[r²SCAN-D4//ωB97X-D3(BJ)] gas-phase dissociative electron attachment e⁻ + c-C2H4O → C2H3O (SMILES [CH]1CO1) + H⁻, parent molecule: ethylene oxide (remark: not checked against measurements): thermochemical threshold energy at 0 K = 3.52 eV
[HSE06-D3(BJ)//r²SCAN+rVV10] a-SiO2 slab with 4.1 surface OH per nm², reaction O-H* + HfCp(NMe2)3 → O-Hf(C5H5)(NMe2)2* + HNMe2 (HfCp(NMe2)3 = (cyclopentadienyl)tris(dimethylamido)hafnium) at a full inhibitor layer of benzotriazole (bound by benzotriazole + OH* → C6H4N3* + H2O; 2.1 per nm²), less one molecule per cell,, in-plane cell area 1.45 nm² (remark: not checked against measurements; from a constrained structure, not a true saddle; one patch of a glass that a learned potential made; the reference layer relaxed to a lower form; the slab has a lower form): transition-state energy (relative to the separated reactants) = -1.02 eV, shift of the transition-state energy by the inhibitor (inhibited less uninhibited surface, each at its best site) = 0.65 eV
[r²SCAN + T-matrix] zinc-blende ZnSe, magnesium incorporated on the zinc sublattice, charge state q = 0 (remark: not checked against measurements): resonant phonon-scattering frequency = 2.9 THz
[PBE0-D3(BJ)] the gas-phase reaction Rh(dmap)3 + NH3 → Rh(NH2)(dmap)2 + Hdmap, dmap: 1-dimethylamino-2-propoxo (remark: not checked against measurements): reaction enthalpy at 298 K = 58.8 kJ/mol, reaction entropy at 298 K and 1 bar = 94 J/(mol K)
[r²SCAN with semicore states] amorphous InGaZnO4 (cooled at 3 K/ps), defect-free (remark: such values missed their lab check; a learned potential made the glass): mean size of the quadrupole coupling C_Q of ⁶⁷Zn (highest of 7 quenched samples) = 25.0 MHz, scatter (1σ) of the mean size of the quadrupole coupling C_Q of ⁶⁷Zn (over 7 quenched samples) = 1.2 MHz, mean size of the quadrupole coupling C_Q of ⁷¹Ga (mean over 7 quenched samples) = 17.3 MHz, mean size of the quadrupole coupling C_Q of ⁷¹Ga (lowest of 7 quenched samples) = 15.9 MHz, mean size of the quadrupole coupling C_Q of ⁷¹Ga (highest of 7 quenched samples) = 19.1 MHz, scatter (1σ) of the mean size of the quadrupole coupling C_Q of ⁷¹Ga (over 7 quenched samples) = 1.1 MHz
[ωB97X-D3(BJ)] gaseous SeHBr⁺, doublet, cation of: bromohydridoselenium: Hirshfeld charge on the Se atom = 0.56 e, Hirshfeld charge on the H atom = 0.13 e, Hirshfeld charge on the Br atom = 0.31 e, Hirshfeld spin population on the Se atom = 0.69, Hirshfeld spin population on the H atom = 0.01, Hirshfeld spin population on the Br atom = 0.30
[PBEsol ΔSCF on r²SCAN+rVV10 geometries] a-Si3N4 surface at coverages of 4.3 nm⁻² for NH2 and 4.3 nm⁻² for NH, surface Si atom (bonded to 4 N; 3.6 Å below the adsorbate-free surface's top heavy atom) beside intact adsorbed ZrCp(NMe2)3, surface coverage 0.86 nm⁻² (remark: its lab check passed, but had no case like this; one small patch, and a learned potential made the glass; the surface is metastable, as it has a lower form; partly dissociated, with a bond stretched by over 18%; a bond of the surface opens): core-level Si 2p3/2 binding energy (from the vacuum level of the adsorbate-free surface, calibrated to one measured line) = 105.14 eV, core-level Si 2p3/2 binding-energy shift (relative to the substrate's own line) = 0.03 eV
[LDA] wurtzite GaN with Zn on 16.7% of the cation sites and Hf on 16.7% of the cation sites, stress-free, one quasi-random Ga32Zn8Hf8N48 cell (remark: not checked against measurements): electromechanical coupling kt² = 8.2 %